First-principles data

formula, case, functional, remark, result
GaAs, Ag incorporated on the Ga sublattice (Ag_{Ga}), DFT (r2SCAN), -, "r_min(Ag–As), charge state q = -1 2.49 Å; Ag off-site displacement, q = -1 0.01 Å; r_min(Ag–As), charge state q = -2 2.48 Å; Ag off-site displacement, q = -2 0.02 Å"
AlAs, Ag incorporated on the Al sublattice (Ag_{Al}), DD-RSH-CAM, this charge state isn't settled, "r_min(Ag–As), charge state q = +1 2.53 Å; Ag off-site displacement, q = +1 0.02 Å; r_min(Ag–As), charge state q = 0 2.54 Å; Ag off-site displacement, q = 0 0.06 Å; r_min(Ag–As), charge state q = -2 2.51 Å; Ag off-site displacement, q = -2 0.06 Å"